Relaxed structures from a DFT study of one impact of a neutral 15 eV Ar atom on bare amorphous Al2O3; incident along the normal, aimed at a point 0.1 Å from the middle of the widest gap between the top atoms, on a line that passes 0.60 Å from O 1.6 Å below the top and 1.78 Å from Al 1.7 Å below the top

They can include metastable forms, forms that only their symmetry keeps from distorting, and reference structures, such as a clean host or a free molecule. Many lattices were held, and may come from another functional. Learned potentials proposed many of the starting structures, and made any amorphous part.

A slab after an impact (72 Al, 12 H and 114 O atoms), relaxed in r2SCAN with the first 60 atoms held:
198
Lattice="10.2898 10.699 0 -10.437 10.699 0 0 0 24.1" pbc="T T F"
H 0.559 4.656 2
H 0.485 15.355 2
H -0.83 11.412 2.199
H 9.533 11.412 2.199
H -4.731 10.403 2.731
H 5.632 10.403 2.731
O 0.467 5.129 2.829
O -0.616 10.666 2.761
O 9.748 10.666 2.761
O 0.393 15.828 2.829
H -1.147 6.821 3.071
H -1.221 17.52 3.071
O -5.282 10.394 3.52
O 5.081 10.394 3.52
H -4.587 14.024 3.611
H 5.776 14.024 3.611
O -1.696 6.339 3.703
H -9.363 10.731 3.696
H 1 10.731 3.696
O -1.77 17.038 3.703
O -0.469 2.857 3.856
O -3.055 9.059 3.923
O 7.309 9.059 3.923
O -0.542 13.556 3.856
O -3.043 11.811 4.008
O 7.321 11.811 4.008
O -5.227 13.43 4.013
O 5.137 13.43 4.013
O 2.407 3.369 4.13
Al -0.915 4.684 4.081
Al 1.776 5.05 4.104
O 2.843 6.349 4.106
Al -1.723 10.293 4.097
Al 8.641 10.293 4.097
O 2.334 14.068 4.13
Al -0.988 15.383 4.081
Al 1.702 15.749 4.104
O 2.77 17.048 4.106
O -8.729 11.228 4.281
O 1.634 11.228 4.281
Al 1.059 2.227 4.485
Al 0.985 12.926 4.485
O -2.481 4.029 4.639
Al -4.743 11.76 4.626
Al 5.621 11.76 4.626
O -2.555 14.728 4.639
O -0.754 8.793 4.656
O -0.828 19.492 4.656
Al -1.891 2.212 4.85
Al -4.665 9.097 4.78
Al 5.698 9.097 4.78
Al -1.964 12.911 4.85
Al -2.292 7.673 4.858
Al -2.366 18.371 4.858
O -6.587 9.044 5.201
O 3.776 9.044 5.201
O 0.419 4.942 5.326
Al -6.573 13.875 5.336
Al 3.79 13.875 5.336
O 0.345 15.641 5.326
O -1.052 11.409 5.419
O 9.306 11.412 5.427
Al 3.071 18.089 5.423
Al 3.136 7.379 5.45
Al -7.438 10.632 5.494
Al 2.928 10.631 5.491
O -6.412 12.056 5.484
O 3.953 12.058 5.499
O -4.025 7.576 5.571
O 6.354 7.585 5.588
O -4.413 10.434 5.99
O 5.949 10.435 5.983
Al -3.482 4.166 6.117
Al -3.54 14.863 6.138
O 0.818 2.314 6.233
Al -0.052 8.279 6.168
O 0.748 13.002 6.236
O -5.285 14.831 6.217
O 5.066 14.849 6.203
Al -0.127 18.951 6.152
O 1.535 18.324 6.307
O -1.349 7.119 6.381
O 1.607 7.633 6.386
O -1.421 17.783 6.358
O -2.797 13.263 6.545
O 7.542 13.267 6.534
O 2.75 4.049 6.622
O 2.674 14.73 6.625
O -6.275 6.627 6.675
O 4.121 6.611 6.662
Al 0.137 11.291 6.746
Al 0.221 0.588 6.754
Al 0.975 4.007 6.767
Al 0.897 14.697 6.774
O 1.947 10.641 6.972
O -8.416 10.663 6.97
O -3.093 5.545 7.106
Al 5.87 6.846 7.207
Al -4.511 6.86 7.197
O -3.151 16.228 7.154
O -0.449 20.288 7.234
O -0.392 9.612 7.257
Al 4.011 4.924 7.631
Al 3.943 15.614 7.625
Al -4.505 10.126 7.707
Al 5.881 10.105 7.69
Al -1.438 6.026 7.768
Al -1.464 16.722 7.79
O -0.19 4.668 7.966
Al -2.345 12.535 8.034
Al 8.031 12.519 7.995
O -0.28 15.277 8.01
Al 1.825 17.867 8.028
Al 1.841 7.204 8.12
O -0.583 1.353 8.186
O -4.106 8.409 8.186
O 6.26 8.403 8.2
O -0.655 12.066 8.197
O 7.216 11.032 8.437
O -3.19 11.065 8.487
O 0.083 18.006 8.478
O -5.155 5.938 8.648
O 0.129 7.389 8.608
O -5.98 10.567 8.612
O 4.426 10.552 8.621
O 2.4 16.308 8.629
O 2.47 5.641 8.653
O 5.202 5.937 8.657
Al -7.859 10.376 8.705
Al 2.544 10.361 8.698
O -5.91 14.164 8.773
O 4.501 14.163 8.758
O -7.775 8.51 8.927
Al -0.296 9.067 8.933
Al -0.307 19.679 8.883
O 2.586 8.532 9.009
O 2.283 12.171 9.244
O -8.152 12.146 9.365
O -1.827 5.809 9.497
O -9.584 10.25 9.54
Al 0.53 12.067 9.544
O 7.494 13.427 9.457
O -2.876 13.476 9.462
O -1.874 16.529 9.521
Al 0.487 1.299 9.649
O 0.774 10.311 9.59
O 8.585 8.999 9.742
Al -0.422 4.684 9.848
O -1.829 9.079 9.816
Al -3.474 8.362 9.854
Al 6.919 8.361 9.858
Al -6.987 13.309 9.916
Al 3.428 13.304 9.885
Al -4.545 13.944 9.906
Al 5.851 13.947 9.906
Al -0.554 15.296 9.903
O 0.05 2.972 10.093
Al 7.922 10.611 10.05
Al -2.6 10.646 10.174
O -0.085 13.549 10.233
Al 2.408 5.386 10.428
Al -5.227 6.05 10.371
Al 5.134 6.055 10.377
Al -5.614 10.738 10.396
Al 4.839 10.737 10.399
Al 2.315 16.063 10.399
O -4.102 9.867 10.632
O 6.402 9.934 10.638
O -5.464 12.5 10.606
O 4.933 12.504 10.6
Al -1.55 2.658 10.811
O 0.721 5.624 10.823
Al -7.648 8.348 10.751
Al 2.755 8.371 10.834
O 0.628 16.256 10.817
O 2.944 3.872 10.932
O -4.268 4.652 10.941
O 3.552 6.693 10.931
O -3.902 7.071 10.864
O 6.451 7.087 10.866
O 9.017 11.645 10.875
Al -1.72 13.315 10.926
O 2.848 14.539 10.882
O -4.345 15.355 10.941
O 3.461 17.377 10.89
O -6.913 9.867 11.054
O 3.555 9.868 11.089
Al -2.621 5.723 11.156
Al -2.713 16.425 11.157
O -1.794 11.658 11.251
O -1.66 4.219 11.449
O -1.739 14.931 11.445
O 1.098 18.834 11.484
Al 0.024 7.019 11.639
Al -0.093 17.664 11.59
O 1.252 8.161 11.651
O -1.57 6.815 12.081
O -1.673 17.512 12.099
